[r2SCAN+D3(BJ)] MoW2ZrSe7S (Pm, no. 6): ΔHf = -0.81 eV per atom
[DFT (PBEsol)] UNaK2Cl6 (Fm-3m, no. 225): ΔHf = -1.76 eV per atom
[DFT (PBEsol)] Ga3Al3Ag2Ca2 (C2, no. 5): ΔHf = -0.37 eV per atom
[r2SCAN meta-GGA] Zn2Li2Rb2Te3S (C2, no. 5): ΔHf = -1.09 eV per atom
[N12] TiBr2I (Cmcm, no. 63) (remark: doubtful: it includes the strain energy of another functional's geometry): ΔHf = -1.05 eV per atom
[SG4] Nb2W4Mo3 (P-3m1): ΔHf = -0.05 eV per atom
[mBEEF] InHg2AgSe2S2 (Fmm2, no. 42): ΔHf = -0.34 eV per atom
[r2SCAN+SOC] AuPdPt2Mg4 (R-3m, no. 166) (remark: doubtful: it includes the strain energy of another functional's geometry): ΔHf = -0.75 eV per atom
[DFT (PBEsol)] ordered Mg0.25Cd0.75Te (Pm-3m, no. 221): ΔHf = -0.39 eV per atom
[PET-OMat-S (machine-learned potential)] Ni4Hf4Si5Ge3 (Cm, no. 8): ΔHf = -0.52 eV per atom
[AM05] MoWRu6Ge8 (R3) (remark: doubtful: it includes the strain energy of another functional's geometry): ΔHf = -0.18 eV per atom
[r2SCAN meta-GGA] Na3PS4 (Pmn21, no. 31): ΔHf = -1.02 eV per atom
[HSE06 hybrid DFT] Mg2CdHf3N6 (P31m): ΔHf = -1.23 eV per atom
[r2SCAN meta-GGA] InAl4LiS4Se4 (P-42m, no. 111): ΔHf = -1.12 eV per atom
[r2SCAN meta-GGA] Ti3Ge (Cmcm, no. 63): ΔHf = -0.47 eV per atom
[r2SCAN meta-GGA] BiAs3Se3O4 (Amm2, no. 38): ΔHf = -0.49 eV per atom